First-principles data

Rb2Mg2PBi in P4mm by r2SCAN meta-GGA => hole mass (harmonic mean over directions) 0.514 m_e
SrMgAsI in R-3m by rVV10 => hole mass (harmonic mean over directions) 0.464 m_e, shear modulus (Hill average) 14.91 GPa, Young's modulus (Hill average) 37.66 GPa, elastic constant C11 58.49 GPa, elastic constant C12 17.77 GPa
MgAl2Se4 in P-42m by PBEsol+D3(BJ) (remark: doubtful) => hole mass (harmonic mean over directions) 0.881 m_e
MgAsPN4 in Cc by GGA-PBEsol (remark: doubtful) => hole mass (harmonic mean over directions) 1.668 m_e
SrBiSe3 in C2/m by DFT-LDA => hole mass (harmonic mean over directions) 0.317 m_e
TlPS2Se2 in P1 by DFT-LDA (remark: doubtful) => hole mass (harmonic mean over directions) 0.516 m_e
Bi4SOSe2Cl4 in Cm by r2SCAN+D3(BJ) => hole mass (harmonic mean over directions) 1.147 m_e, highest zone-centre vibration of the computed cell 466.1 cm⁻¹
KTlPb2Br6 in R3 by GGA-PBEsol => hole mass (harmonic mean over directions) 0.406 m_e, shear modulus (Hill average) 4.85 GPa, Young's modulus (Hill average) 13.49 GPa, elastic constant C11 29.45 GPa, elastic constant C12 20.44 GPa
GeTl2Se2O8 in R-3m by r2SCAN meta-GGA => hole mass (harmonic mean over directions) 2.260 m_e
MgIn2SeSTe2 in P1 by AM05 (remark: doubtful) => hole mass (harmonic mean over directions) 0.276 m_e
RaIn2Br6 in R3 by r2SCAN+D3(BJ) (remark: doubtful) => hole mass (harmonic mean over directions) 2.845 m_e
Ga6Se5S in P3m1 by rVV10 => hole mass (harmonic mean over directions) 0.136 m_e, shear modulus (Hill average) 18.18 GPa, Young's modulus (Hill average) 45.91 GPa, elastic constant C11 89.10 GPa, elastic constant C12 23.76 GPa